Computed values

According to PBE+U, KCrVO4 [Pmmn] has a lattice constant a of 6.048 Å, a lattice constant b of 12.83 Å and a lattice constant c of 5.123 Å.
At the PET-OMat-S (machine-learned potential) level, PbSc₂Zn [P4/mmm] (uniaxial strain ∥ [100]: +1.5%) shows an energy relative to the unstrained cell of 0.265 meV/atom and a uniaxial stress, positive in tension of 0.233 GPa.
At the rSCAN level, a sheet of ZrTe2 (+1.5% biaxial strain in its plane) shows a work function of 5.0 eV.
According to DFT (PBEsol), Ag₂MnSn [Fm3̄m] has a volume of 18 Å³ per atom.
At the DFT (PBE) level, a 2D form of cadmium(II) bromide (CdBr₂) shows an electron affinity of 4.1 eV.
At the DFT (PBE) level, Ag₃Ni [Pm3̄m] (remark: doubtful) shows a density of states within about 0.2 eV of the Fermi level of 0.507 states/eV per atom.
At the PET-OMAD-S (machine-learned potential) level, Ni₃PtSi₄ [Cmc2₁] (uniaxial strain ∥ [010]: -1.6%) shows an energy relative to the unstrained cell of 1.447 meV/atom and a uniaxial stress, positive in tension of -2.253 GPa.
At the DFT (PBE) level, Fe₇Mn [P2/m] ((001) biaxial strain, ε_∥ = +3%, ε_⊥ = 0) shows a mean distance to the nearest neighbour of 2.457 Å, a shortest distance from Fe to its first shell of neighbours of 2.440 Å and a longest distance from Fe to its first shell of neighbours of 2.527 Å.